Computed values

(100)-oriented PdAu4Ag3 surface (space group I4/mmm), 10.1 Å film; r2SCAN+SOC; E_vac − EF 4.80 eV
(010)-oriented PuOsB4 surface (space group Cmmm), 9.4 Å film; optPBE-vdW (remark: not the ground state); E_vac − EF 3.38 eV
(100)-oriented Co2Ni3Al2 surface (space group C2/m), 3.7 Å film; AM05; E_vac − EF 4.08 eV
(110)-oriented SrCa2Zn3 surface (space group P4/mmm), 7.8 Å film; BLYP; E_vac − EF 1.40 eV
(110)-oriented Mg3RhCu2 surface (space group P4/mmm), 11.1 Å film; r2SCAN+SOC; E_vac − EF 4.13 eV
(001)-oriented WCo8 surface (space group I4/mmm), 5.2 Å film; DFT-r2SCAN; E_vac − EF 4.49 eV
CoPtSe4, aluminum atom occupying a cobalt lattice site (Al_Co) in a sheet, 1 in 6; BEEF-vdW; E_vac − EF 5.82 eV
(100)-oriented EuPtGe3 surface (space group I4mm), 4.4 Å film; DFT-PBEsol; E_vac − EF 4.33 eV
Sc2Co2Zn (space group Immm), (100) surface, 9.8 Å film; vdW-DF2; E_vac − EF 3.51 eV
LaCuNiGe2 (space group P4/nmm), (100) surface, 4.2 Å film; r2SCAN+rVV10; E_vac − EF 3.03 eV
ordered MoSe0.5Te1.5 (space group Pm), 2D sheet, 1 layer; DFT (LDA) (remark: doubtful); E_vac − EF 4.66 eV
(100)-oriented Mn3Co4Ga surface (space group I4/mmm), 4.0 Å film; DFT-r2SCAN; E_vac − EF 4.18 eV
(110)-oriented CaMg2Y3 surface (space group P4/mmm), 7.9 Å film; DFT-r2SCAN; E_vac − EF 3.27 eV
NbAuAl (space group P63/mmc), (11-20) surface, 6.6 Å film; DFT-r2SCAN; E_vac − EF 4.69 eV
(10-10)-oriented Pd6Cu2Ge surface (space group P-62m), 18.8 Å film; r2SCAN+D3(BJ)+SOC; E_vac − EF 4.74 eV
(110)-oriented TiTaNbRu3 surface (space group P4mm), 8.6 Å film; TASK; E_vac − EF 4.35 eV
(100)-oriented IrRh2Zn surface (space group I4/mmm), 7.6 Å film; r2SCAN+rVV10; E_vac − EF 5.10 eV
Zr4CSb2As, film with its surfaces parallel to the (11-20) planes, about 7 Å thick, with Bi for the outermost Sb; DFT-r2SCAN; E_vac − EF 4.07 eV
(001)-oriented HfPt2 surface (space group I4/mmm), 13.0 Å film; DFT-r2SCAN; E_vac − EF 4.79 eV
(100)-oriented TaMoO4 surface (space group Cmmm), 13.9 Å film; HISS; E_vac − EF 4.22 eV
(10-10)-oriented PtAu surface (space group P6_3/mmc), 12.1 Å film; DFT-PBEsol; E_vac − EF 5.61 eV
(100)-oriented Sr3Al2Sn2 surface (space group Immm), 11.1 Å film; DFT-PBEsol; E_vac − EF 3.59 eV
Mg2LaAu4Zn (space group R-3m), (10-10) surface, 5.2 Å film; DFT-PBEsol; E_vac − EF 3.84 eV
(010)-oriented TiSi surface (space group Cmmm), 6.2 Å film; DFT-PBEsol; E_vac − EF 3.65 eV